First-principles data

CsCuMgS2 (Cmme, #67) was studied in DFT-HSE06, where its calculated band gap equals 3.28 eV.